[r²SCAN+D3(BJ)] SrLa2SnO6 (P21/c), (001) surface, 6.0 Å film: VBM depth below vacuum = 5.5 eV
[r²SCAN] GaAl5N6 (P3m1), C substituting for N (site 5 of 6), 5.56% C: net spin magnetization integrated over the cell = 1 Bohr magnetons, max. atomic spin moment ms = 0.292 Bohr magnetons
[HISS] SnPb2STe2(11-20) surface (P3m1), 11.0 Å thin film: calculated smallest direct gap = 1.414 eV
[HSE06] Sc2Y2Ge2N(100) surface (I4/mmm), 4.3 Å thin film: work function φ = 2.7 eV
[r²SCAN] In2Zn3Ge3N8 (Cmm2), point defect V_In× (site 1 of 2), 32-site supercell (remark: doubtful: the cell, or its vacuum, may be too small for this result): N(E) within ~0.4 eV of EF = 0.148 states/eV per atom
[PBEsol] MoWSi2(110) surface (P4mm), 6.7 Å thin film: surface formation energy = 2.5 J/m²
[r²SCAN] Mg3CaSr2(110) surface (P4/mmm), 5.7 Å thin film: calculated energy band gap = 0.0 eV
[PBEsol+SOC] TcUC2(001) surface (Pnma), 5.5 Å thin film: work function φ = 4.8 eV
[HISS] In2AuPd8(001) surface (Immm), 18.0 Å thin film (remark: doubtful: it includes the strain energy of another functional's geometry): surface formation energy = 1.5 J/m²
[r²SCAN+rVV10] TcAg2I6 (R-3), point defect Bi_Tc, 1/4 substitution: cell length a = 7.286 Å, unit-cell parameter c = 19.33 Å, ⟨dNN⟩ (dopant site, 6-fold coordination) = 3.072 Å, volumetric strain based on volume per atom = 4.052 %
[r²SCAN] AlHf2Si2(100) surface (Immm), 7.7 Å thin film: avg. NN distance rNN = 2.576 Å, distance between the top and bottom atomic planes of the slab = 6.187 Å, shortest interatomic contact = 2.400 Å
[r²SCAN] niobium dicarbide (P6_3/mmc): heat of formation = 0.7 eV/atom
[HSE06] Al2Ni2Co(001) surface (I4/mmm), 7.2 Å thin film: N(E) within ~0.2 eV of EF = 0.400 states/eV per atom
[PBEsol] NdTe, (001) film, about 10 Å thick, with Mn for the outermost Nd: magnetic moment = 2.2 μ_B/atom
[HSE12] Ta5As2P3 (P-6m2), Ge substituting for As, 1 in 6: N(E) within ~0.4 eV of EF = 0.161 states/eV per atom
[r²SCAN] palladium(IV) fluoride, (100) surface slab, approximately 12 Å thick: VBM depth below vacuum = 9.0 eV
[r²SCAN+rVV10] Al4NiPtIr2(110) surface (P4mm), 6.2 Å thin film: N(E) within ~0.2 eV of EF = 0.489 states/eV per atom
[r²SCAN-L] Cu2Pd3Mg(10-10) surface (P-3m1), 14.7 Å thin film: work function φ = 4.5 eV
[HSE06] NbTiGe(10-10) surface (P-62m), 17.8 Å thin film: calculated energy band gap = 0.0 eV
[HSE06] MgCa2BaSe4 (Cmcm), point defect I_Se (next to 4 Ca), 1/16 substitution (remark: doubtful: it includes the strain energy of another functional's geometry): substitution energy = 1.5 eV
[PBEsol] In5AlMn2Ba2 (I4/mmm) (remark: not the ground state): average volume per atom = 25 Å³ per atom
[HSE06] AgCdAlTe3 (Cm), (010) surface, 8.9 Å film: surface formation energy = 0.2 J/m²
[r²SCAN] LuLa5O9 (P3m1), point defect V_O× (site 8 of 9), relative to the pure elements, supercell of 45 atoms (remark: doubtful: it includes the strain energy of another functional's geometry): defect formation energy = 7.0 eV
[PET-OMat-S (machine-learned potential)] Ag2Cs3Cl3IBr (I-4m2) (remark: doubtful: the cell and its end members may not have kept one structure): alloy formation enthalpy from the I4/mmm parent compounds Cs3Ag2Cl3Br2 and Cs3Ag2Cl3I2 = -1.625 meV/atom